Compound & Case & Method & Remark & Result \\
\hline
clean Ir(111) & Ga atom (in C2H5Ga; bonded to C, and to 3 Ir of the surface) of reacted GaEt3 (split into C2H5Ga (on Ir) and 2 × C2H5 (on Ir)), coverage 0.98 per nm² & r²SCAN+rVV10 & other products may be lower & d_Ga-C 1.96 Å; length of the shortest bond from gallium to surface iridium 2.48 Å; longest Ga–Ir bond length to the surface 2.54 Å; z coordinate relative to the highest non-hydrogen atom of the slab without adsorbate 2.0 Å \\
hydroxylated monoclinic HfO2(-111), with 2.3 terminal OH, 2.3 bridging OH and 2.3 H2O per nm² & Ga atom (in C2H6Ga; bonded to 2 C, and to 2 O of the surface) of the adsorbed product of the step O-H* + GaMe3 → O-GaMe2* + CH4, coverage 0.76 per nm² & r²SCAN+rVV10 & the product may have lower forms & d_Ga-C 1.96 Å; length of the shortest bond from gallium to surface oxygen 1.92 Å; longest Ga–O bond length to the surface 1.99 Å; z coordinate relative to the highest non-hydrogen atom of the slab without adsorbate 1.0 Å \\